First-principles data

Q: What does transition-state theory on r2SCAN+rVV10 give for the reaction [C2H5O]* + HfCl4 → Cl* + [C2H5O]HfCl3 at a full inhibitor layer of ethanol (bound by EtOH → C2H5O* + ½ H2; 4.7 per nm²) on clean (111) facet of Cu (1.48 nm² surface unit cell, gas-phase pressure of 10 Pa) (remark: not checked against measurements; a lower path may exist; from a constrained structure, not a true saddle; the top may be a constrained point on the way into the layer; with estimated vibrations)?
A: The log10 of the net rate per site in s⁻¹, ignoring competing reactions (150 °C) is -0.2, the log10 of the net rate per site in s⁻¹, ignoring competing reactions (250 °C) is -0.1 and the log10 of the net rate per site in s⁻¹, ignoring competing reactions (350 °C) is -0.1.

Task: estimate the transition-state theory on r2SCAN+rVV10 result for the reaction N-H* + RuCp2 → N-Ru(C5H5)* + CpH (RuCp2 = bis(cyclopentadienyl)ruthenium) on NH2/H-terminated Si(100)-(2×1) (one of each per dimer, all NH2 on the same side of the dimer row) (1.18 nm² surface unit cell, gas-phase pressure of 10 Pa) (remark: this method missed its lab check on sticking probabilities; a higher saddle may lie on the way; an upper limit; with estimated vibrations).
Answer: log10 of the net rate per site in s⁻¹, ignoring competing reactions (150 °C) -18.1, log10 of the net rate per site in s⁻¹, ignoring competing reactions (250 °C) -14.5, log10 of the net rate per site in s⁻¹, ignoring competing reactions (350 °C) -12.0 and log10 of the net rate per site in s⁻¹, ignoring competing reactions (450 °C) -10.2